DFT results

[PBEsol on HSE06 geometries] SiO2 on (110) silicon, interstitial H (charge +1; 1.7 Å into the Si from the interface; nearest its centre are H at 0.0 Å, Si at 1.6 Å and Si at 1.6 Å) in a stack (remark: atoms' shifts narrowly missed their lab check; one small model of the interface): defect-induced initial-state O 1s core-level shift for one atom 3.7 Å from the defect center = 0.54 eV, defect-induced initial-state Si 2p core-level shift for one atom 3.8 Å from the defect center = 0.58 eV, defect-induced initial-state Si 2p core-level shift for one atom 4.0 Å from the defect center = 0.39 eV